DFT results

formula, system, theory, remark, result
sulfur-doped SnO2 (space group P42/mnm) with 3.12% of the oxygen substituted (1.7×10²¹ dopant atoms/cm³), "periodic array of neutral dopants, at the undoped r2SCAN lattice, site symmetry m, no spin-orbit coupling", HSE06 on r2SCAN geometries, "not checked against measurements; another form is close in energy, and other methods may prefer it", theoretical mean energy of the second-lowest impurity band in the gap (above the valence band edge) 0.76 eV; theoretical bottom of the second-lowest impurity band in the gap (above the valence band edge) 0.72 eV; theoretical top of the second-lowest impurity band in the gap (above the valence band edge) 0.79 eV; filling of the second-lowest impurity band in the gap 100 %; share on S of the second-lowest impurity band in the gap 51 %; share on S's neighbors of the second-lowest impurity band in the gap 4 %
3C-SiC (space group F-43m) doped with 1.5×10²¹ cm⁻³ Sn occupying 3.12% of the C sites, "without spin-orbit coupling, periodic arrangement of neutral dopant atoms, undoped bulk r2SCAN cell dimensions", HSE06 on r2SCAN geometries, not checked against measurements; the valence band edge is ill-defined, theoretical mean energy of the second-lowest impurity band in the gap (above the valence band edge) 0.95 eV; theoretical bottom of the second-lowest impurity band in the gap (above the valence band edge) 0.76 eV; theoretical top of the second-lowest impurity band in the gap (above the valence band edge) 1.08 eV; filling of the second-lowest impurity band in the gap 100 %; share on Sn of the second-lowest impurity band in the gap 32 %; share on Sn's neighbors of the second-lowest impurity band in the gap 20 %
heavily Ge-doped 4H-SiC (P6_3mc) with 2.78% substitution on the C sublattice (1.3×10²¹ cm⁻³), "neutral dopant in a periodic supercell, quasi-cubic site with 4 Si neighbors, undoped r2SCAN lattice parameters, 3m site symmetry, without SOC", TASK on r2SCAN geometries, "not checked against measurements; another form is close in energy, and other methods may prefer it; the valence band edge is ill-defined", theoretical mean energy of the second-lowest impurity band in the gap (above the valence band edge) 0.48 eV; theoretical bottom of the second-lowest impurity band in the gap (above the valence band edge) 0.13 eV; theoretical top of the second-lowest impurity band in the gap (above the valence band edge) 0.73 eV; filling of the second-lowest impurity band in the gap 100 %; share on Ge of the second-lowest impurity band in the gap 27 %; share on Ge's neighbors of the second-lowest impurity band in the gap 18 %
4H-SiC (P63mc) with Sb on 2.78% of the C sites (1.3×10²¹ cm⁻³), "periodic array of neutral dopants, site beside 4 Si (hexagonal), at the undoped r2SCAN lattice, site symmetry 3m, no spin-orbit coupling", TASK on r2SCAN geometries, "not checked against measurements; another form is close in energy, and other methods may prefer it; the valence band edge is ill-defined", theoretical mean energy of the second-lowest impurity band in the gap (above the valence band edge) 0.42 eV; theoretical bottom of the second-lowest impurity band in the gap (above the valence band edge) 0.030 eV; theoretical top of the second-lowest impurity band in the gap (above the valence band edge) 0.70 eV; filling of the second-lowest impurity band in the gap 100 %; share on Sb of the second-lowest impurity band in the gap 33 %; share on Sb's neighbors of the second-lowest impurity band in the gap 12 %
3C-SiC (space group F-43m) doped with 1.8×10²¹ cm⁻³ Sn occupying 3.7% of the C sites, "without spin-orbit coupling, periodic arrangement of neutral dopant atoms, undoped bulk r2SCAN cell dimensions", r²SCAN, not checked against measurements; the valence band edge is ill-defined, theoretical mean energy of the second-lowest impurity band in the gap (above the valence band edge) 1.07 eV; theoretical bottom of the second-lowest impurity band in the gap (above the valence band edge) 0.68 eV; theoretical top of the second-lowest impurity band in the gap (above the valence band edge) 1.46 eV; filling of the second-lowest impurity band in the gap 100 %; share on Sn of the second-lowest impurity band in the gap 33 %; share on Sn's neighbors of the second-lowest impurity band in the gap 21 %
"I-substituted β-Ga2O3 (C2/m, I on O sites, I/(I+O) = 2.78 at.%, 1.6×10²¹ cm⁻³)", "periodic array of neutral dopants, site beside 3 Ga (1 of them tetrahedral), at the undoped r2SCAN lattice, no spin-orbit coupling", r²SCAN, not checked against measurements; forms that distort the whole host were lower; the valence band edge is ill-defined, theoretical mean energy of the second-lowest impurity band in the gap (above the valence band edge) 0.73 eV; theoretical bottom of the second-lowest impurity band in the gap (above the valence band edge) 0.62 eV; theoretical top of the second-lowest impurity band in the gap (above the valence band edge) 0.84 eV; filling of the second-lowest impurity band in the gap 100 %; share on I of the second-lowest impurity band in the gap 42 %; share on I's neighbors of the second-lowest impurity band in the gap 1 %
selenium-doped SnO2 (space group P42/mnm) with 2.08% of the oxygen substituted (1.1×10²¹ dopant atoms/cm³), "periodic array of neutral dopants, at the undoped r2SCAN lattice, site symmetry m, no spin-orbit coupling", r²SCAN, "not checked against measurements; another form is close in energy, and other methods may prefer it", theoretical mean energy of the second-lowest impurity band in the gap (above the valence band edge) 0.64 eV; theoretical bottom of the second-lowest impurity band in the gap (above the valence band edge) 0.61 eV; theoretical top of the second-lowest impurity band in the gap (above the valence band edge) 0.67 eV; filling of the second-lowest impurity band in the gap 100 %; share on Se of the second-lowest impurity band in the gap 44 %; share on Se's neighbors of the second-lowest impurity band in the gap 5 %
"S-substituted β-Ga2O3 (C2/m, S on O sites, S/(S+O) = 5.56 at.%, 3.2×10²¹ cm⁻³)", "periodic array of neutral dopants, site beside 3 Ga (1 of them tetrahedral), at the undoped r2SCAN lattice, no spin-orbit coupling", r²SCAN, not checked against measurements; the valence band edge is ill-defined, theoretical mean energy of the second-lowest impurity band in the gap (above the valence band edge) 0.59 eV; theoretical bottom of the second-lowest impurity band in the gap (above the valence band edge) 0.46 eV; theoretical top of the second-lowest impurity band in the gap (above the valence band edge) 0.73 eV; filling of the second-lowest impurity band in the gap 100 %; share on S of the second-lowest impurity band in the gap 36 %; share on S's neighbors of the second-lowest impurity band in the gap 7 %